Calculated properties

Calculations on Cs2ThF6 (Immm) with DFT (r2SCAN) yield a conduction-band effective mass of 2.40 m_0.